fcc Ir Σ5 (001) twist grain boundary containing Th, A = 0.74 nm² per solute
functional: RPBE
remark: the same calculation in r2SCAN missed its lab check
segregation energy from a substitutional site in bulk Ir (negative if bound) (most stable site): -2.04 eV